Calculated properties

At the TASK level, V_O with NH added near the interface of o-Hf<sub>0.5</sub>Zr<sub>0.5</sub>O<sub>2</sub>(100) on a-SiO<sub>2</sub> (within orthorhombic-phase Hf<sub>0.5</sub>Zr<sub>0.5</sub>O<sub>2</sub> at a distance of 0.3 Å from interface 1) (remark: one site in one model; a metastable level in HSE06; the passivant doesn't stay bonded at the defect; the defect moves or rebonds away from this site; includes a wider rearrangement of the stack; its depth differs with its charge; the same calculation in HSE06 missed its lab check) shows an E(+4/+3) − E<sub>v</sub>, orthorhombic Hf<sub>0.5</sub>Zr<sub>0.5</sub>O<sub>2</sub> of 1.71 eV. According to TASK, V_O + N near the interface of o-Hf<sub>0.5</sub>Zr<sub>0.5</sub>O<sub>2</sub>(100) on amorphous Al<sub>2</sub>O<sub>3</sub> (at a depth of 0.7 Å in amorphous Al<sub>2</sub>O<sub>3</sub> from interface 1) (remark: one site in one model; a metastable level in HSE06; the defect moves or rebonds away from this site; includes a wider rearrangement of the stack; the same calculation in HSE06 missed its lab check) has an E(+1/0) − E<sub>v</sub>, orthorhombic Hf<sub>0.5</sub>Zr<sub>0.5</sub>O<sub>2</sub> of 2.05 eV.